Calculated properties

Calculations on the silicon-aluminum pair (Si_{Hf}–Al_{Hf}) in ferroelectric orthorhombic HfO2 (charge 0, spin 1/2, about C1 symmetry, nucleus: Si with 4 O at 1.64 to 1.67 Å, part of the defect, 2.82 Å from the atom with the most spin) with PBEsol on HSE06 geometries (remark: a lower, rearranged state exists; the electron may be partly the host's own) yield a spin density integrated over the atom's Voronoi cell of -0.002 electrons.
With r²SCAN, we obtain for O2Si (P41212) (low cristobalite, (001)[010] shear, all other stress components relaxed) an E_strain at shear strain γ = 6.1% of 12.3 meV/atom and an E_strain at shear strain γ = 6.6% of 14.0 meV/atom.
With r2SCAN+rVV10, we obtain for the reaction O-H* + O-SiH(NMe2)2* → (O)2SiH(NMe2)* + HNMe2 (later ligand exchange; following O-H* + SiH(NMe2)3 → O-SiH(NMe2)2* + HNMe2; the grafted Si is bonded to one O of the surface) on (OH + H)/Si(100)-(2×1) at one pair per dimer with all OH along the same edge of the row (lateral cell size 1.18 nm²) (remark: its k-points omit Γ, so the gap may be too wide) a vacuum-aligned highest occupied eigenvalue of the initial slab of -4.54 eV and a vacuum-referenced LUMO level of the slab prior to the reaction of -3.00 eV.